{"compound": "Fe2CoPd", "space_group": "R-3m", "system": "cell parameters taken from Fe2CoNi", "method": "GGA-PBEsol", "⟨d_NN⟩ [Å]": 2.408, "mean bond length between the Pd site and its 12 nearest neighbours [Å]": 2.524}
{"compound": "Zr2PtNi", "space_group": "Amm2", "system": "+1.5% biaxial strain in the (001) plane, other dimensions held", "method": "GGA-PBEsol", "⟨d_NN⟩ [Å]": 2.719, "shortest Ni–X distance (X in the first shell) [Å]": 2.696, "maximum distance from Ni to its first-shell neighbors [Å]": 2.902}